Computed values

a-InGaZnO4 at a low density of 4.75 g/cm³, O atom (neighbours Ga at 1.86 Å (which has 4 O), Zn at 1.99 Å (4 O), In at 2.13 Å (5 O); 1.7 Å from the defect) at an O vacancy (charge +2; the missing O was bonded to 1 In, 1 Ga and 1 Zn; nearest metals Zn at 2.0 Å, In at 2.3 Å, Ga at 2.9 Å, Zn at 3.2 Å and Ga at 3.3 Å)
functional: LAK with a full core hole on r2SCAN geometries
remark: such values missed their lab check; a learned potential made the glass
O K-edge absorption onset shift relative to the same atom without the defect: 0.21 eV
O K-edge XAS centroid shift vs. the same atom in the defect-free structure: -0.11 eV

gas-phase reaction ZnHEt → ZnEt + H
functional: a collision-limit estimate on CCSD(T)//PBE0-D3(BJ)
remark: not checked against measurements
upper-bound log10 k(p→∞) at 200 °C, with k in s⁻¹: -20.2
upper-bound log10 k(p→∞) at 300 °C, with k in s⁻¹: -13.8
upper-bound log10 k(p→∞) at 400 °C, with k in s⁻¹: -9.2

Si(001)-supported HfO2/SiO2 containing Al dopants, O atom (bonded to 2 Si at 1.63 to 1.65 Å with an angle of 147°; 1.6 Å from the defect's centre; 0.1 Å into the Si from the Si/SiO2 interface at the channel's upper face) at a Si dangling bond (backed by two Si and one O) (charge 0; spin moment 1 μB; 0.6 Å into the Si from the Si/SiO2 interface at the channel's upper face) in a stack
functional: r2SCAN ΔSCF on HSE06 geometries
remark: atoms' shifts narrowly missed their lab check; one small model of the interface; the mean of any spin-split line
O 1s binding energy shift with respect to the same atom without the defect: -0.08 eV

amorphous In2O3, O atom (bonded to 3 In; 2.87 Å from the defect) at interstitial H (charge -1; as H on metal; nearest metals In at 1.8 Å, In at 2.0 Å, In at 2.5 Å, In at 3.3 Å and In at 3.7 Å)
functional: LAK on r2SCAN geometries
remark: such values missed their lab check; a learned potential made the glass; usually not the lowest form at this charge
¹⁷O QCC (C_Q): 4.97 MHz

formation of the PbF2⁺/O⁻ ion pair in electron collisions with free PbOF2 molecules
functional: ωB97M-V//ωB97X-D3(BJ)
remark: not checked against measurements; unsure, as CCSD(T) disagrees
thermochemical onset at 0 K: 10.40 eV

Si,C-codoped wurtzite Al0.67Sc0.33N with 4.17% of the cation sites occupied by Si and 4.17% of the anion sites by C, fully relaxed, single Al30Sc16Si2C2N46 SQS, single domain
functional: DFT (LDA)
remark: not checked against measurements
elastic stiffness coefficient c11 (Voigt notation): 312 GPa
elastic stiffness coefficient c12 (Voigt notation): 161 GPa
elastic stiffness coefficient c13 (Voigt notation): 138 GPa
elastic stiffness coefficient c33 (Voigt notation): 199 GPa
elastic stiffness coefficient c44 (Voigt notation): 103 GPa

amorphous mixed oxide of indium, gallium and zinc in the atomic proportions 4:1:1, O atom (bonded to 2 In and 1 Zn; 3.55 Å from the defect) at interstitial H (charge -1; as H on metal; nearest metals In at 1.9 Å, In at 2.0 Å, Ga at 2.8 Å, In at 3.0 Å and In at 3.1 Å)
functional: DFT (r2SCAN)
remark: such values missed their lab check; a learned potential made the glass; usually not the lowest form at this charge; the sign means little, as η is near 1
¹⁷O QCC (C_Q): 4.16 MHz
quadrupolar asymmetry parameter ηQ: 0.92

gaseous SiF4(NH3), name: amminetetrafluorosilicon
functional: r2SCAN-D4//ωB97X-D3(BJ)
remark: not checked against measurements
vertical IP: 12.23 eV
AIE (cation is a loosely bound fragment complex): 9.94 eV

HfCp2Cl2 adsorbed on α-cristobalite SiO2(101) with 2.4 OSiMe3 and 2.4 OH per nm², molecular adsorbate, areal density 0.61 nm⁻²
functional: RPBE-D3//r2SCAN+rVV10
remark: not checked against measurements; distant slab atoms move, so it may depend on the cell's size; one of several forms of this termination
adsorption energy E_ads (negative = exothermic): -0.51 eV

W(110) (clean surface), surface W atom (bonded to 10 W, and to Al of the adsorbate; level with the adsorbate-free surface's top heavy atom; W-W 2.69 to 3.19 Å, W-adsorbate Al 3.19 Å) beside the adsorbed product of the step AlMe3 → AlMe2* + Me*, 0.88 nm⁻² coverage
functional: r2SCAN ΔSCF on r2SCAN+rVV10 geometries
remark: its lab check passed, but had no case like this; the product may have lower forms
BE(W 4f7/2) relative to the Fermi edge with single-line experimental calibration: 31.24 eV
XPS chemical shift of W 4f7/2 from the substrate component: -0.15 eV
W 4f7/2 XPS shift due to initial-state effects, measured from the substrate's own peak: 0.02 eV
W 4f7/2 final-state shift vs. the substrate line: -0.17 eV

an O vacancy holding one H in amorphous In-Ga-Zn oxide (In:Ga:Zn = 1:3:6), charge 0, with H bonded to Ga at 1.58 Å, Zn at 2.01 Å, Zn at 2.13 Å, and 2.38 Å from the nearest O
functional: DFT (r2SCAN)
remark: a learned potential made the glass
Bader atomic charge of H: -0.46 e

NH2/H-terminated Si(100)-(2×1) (one of each per dimer, all NH2 on the same side of the dimer row), band of the N-H stretch of weakly hydrogen-bonded NH bonded to Mo and Si (one mode per cell) at the reacting site after the step N-H* + MoO2Cl2 → N-MoO2Cl* + HCl, A_cell = 1.2 nm²
functional: r2SCAN+rVV10
remark: the product may have lower forms
harmonic vibrational frequency: 3205 cm^-1
harmonic freq. (deuterated, H → D): 2344 cm^-1

Sb-doped 3C-SiC (F-43m, 7.6×10²⁰ cm⁻³, 1.56% of C sites substituted), neutral dopants in a periodic supercell, undoped r2SCAN lattice parameters, without SOC
functional: TASK on r2SCAN geometries
remark: the same calculation in HSE06 missed its lab check
m*_opt (electrons): 0.319 m₀
intraband plasma frequency: 1.81 eV

amorphous Al2O3 with 7.2 OH/nm², reaction O-[C3H9Si]* + MoCp2H2 → O-MoH(C5H5)2* + [C3H9Si]H (MoCp2H2 = bis(cyclopentadienyl)dihydridomolybdenum) at a full inhibitor layer of (dimethylamino)trimethylsilane (bound by SiMe3(NMe2) + H* → SiC3H9* + C2H7N; 2.7 per nm²), less one molecule per cell,, slab cell with a surface area of 1.11 nm²
functional: rev-vdW-DF2//r2SCAN+rVV10
remark: not checked against measurements; from a constrained structure, not a true saddle; one patch of a glass that a learned potential made; the slab has a lower form
ETS − E(separated reactants): 2.49 eV
energy barrier with respect to the adsorbed state: 3.26 eV

alpha-quartz GeO2 in P3121, interstitial F
functional: DFT (r2SCAN)
remark: the spin is unsure; a lower state may be missing
no. of unpaired electrons for defect charge +1: 0.0
no. of unpaired electrons for defect charge 0: 1
no. of unpaired electrons for defect charge -1: 0.0
F local moment for q = 0 (PAW sphere): 0.18 μB

unimolecular decomposition of the free NbOCl2 cation to O + NbCl2⁺
functional: ωB97M-V//ωB97X-D3(BJ)
remark: not checked against measurements
ΔE_diss(0 K): 6.51 eV

gas-phase reaction AlCl2(OCH2CF3) → AlCl2 + OCH2CF3
functional: PBE0-D3(BJ)
remark: not checked against measurements
bond strength as the dissociation enthalpy at T = 298 K: 458.7 kJ mol⁻¹
reaction entropy at 298 K and 1 bar: 192 J/(mol K)

P-doped amorphous SiO2 (PSG) with eight Si atoms for every P atom (simulation cell Si32P4O74), reaction Si-O + H2O → Si-OH + H-O of one molecule with one Si-O bond, at one 1.65 Å bond picked for a low product, with the attacked Si bonded to 4 O, and the leaving O to 1 P and 1 Si at an angle of 130° to the bond, before the molecule comes
functional: r2SCAN+rVV10
remark: the glass is a bond-switching model
Bader charge on the attacked Si atom: 3.27 e
Bader charge on the leaving O atom: -1.58 e

isolated W⁰–W⁰ atom pair, lowest-energy electronic state found
functional: scalar-relativistic r2SCAN
E(next) − E(lowest) for the electron configurations found at R = 1.6 Å: 0.84 eV
E(next) − E(lowest) for the electron configurations found at R = 2 Å: 0.54 eV

CrB-type ZrAl
functional: DFT (r2SCAN)
remark: not checked against measurements
ballistic-limit conductance per cross-sectional area, current crossing the (001) plane: 0.411 ×10¹⁵ S/m²
ballistic-limit conductance per cross-sectional area, current crossing the (100) plane: 0.813 ×10¹⁵ S/m²
ballistic-limit conductance per cross-sectional area, current crossing the (010) plane: 0.402 ×10¹⁵ S/m²
ballistic-limit conductance per cross-sectional area, current crossing the (110) plane: 0.789 ×10¹⁵ S/m²
ballistic-limit conductance per cross-sectional area, current crossing the (101) plane: 0.712 ×10¹⁵ S/m²
ballistic-limit conductance per cross-sectional area, current crossing the (011) plane: 0.411 ×10¹⁵ S/m²

IrAl in Pm-3m, Cu randomly substituted for Al, concentration 6% on the aluminum sublattice, 2.8 per 100 sites overall
functional: DFT (PBEsol)
mass density: 13.8 g/cm^3
(V − V_perfect)/V_perfect at equal number of lattice sites (uncertainty ≥ 0.5 pp): -0.4 %

aniline adsorbed on fluorinated monoclinic ZrO2(-111), with 18.0 F per nm², coverage 0.75 per nm², intact
functional: r2SCAN+rVV10
remark: the surface is metastable, as it has a lower form; a bond of the surface opens
E_def,surf: 0.57 eV
ΔE_def of the adsorbate: 0.08 eV
interaction energy of the deformed adsorbate and surface: -2.05 eV
E_ads,nl (nonlocal dispersion part of the adsorption energy): -0.43 eV

CH3NC(CH3)(O)NCH2 adsorbed on Co(0001)
functional: rev-vdW-DF2
q_ads (Bader): -1.30 e
adsorbate-induced work function change, one adsorbate per 0.85 nm²: -1.03 eV
highest-frequency harmonic mode of the adsorbate: 3042 cm^-1

Pd in Fm-3m, H at a vacancy trap site, H at a site neighboring 3 Pd
functional: DFT (r2SCAN)
remark: run without spin, though r2SCAN would give the crystal moments
minimum H-Pd distance: 1.78 Å
off-centre distance of hydrogen from the closest ideal palladium site (vacated): 1.47 Å